rocksalt BP by DFT-r2SCAN → shear modulus 63 GPa, Young's modulus 167 GPa; vs lab value: BP (F-43m): shear modulus = 136 GPa, Young's modulus = 324 GPa
(110)-oriented Sr3CuRhO6 surface (space group No. 15) by DFT-r2SCAN → surface energy 1.2 J/m²
Ca2MoO4 (space group No. 61) by DFT-r2SCAN → density 4.35 g/cm³, energy above competing phases 67 meV/atom, cohesive energy 5.77 eV/atom
Li2AuBi (space group F-43m) by r2SCAN+rVV10 → magnetic moment 0.0 μB per atom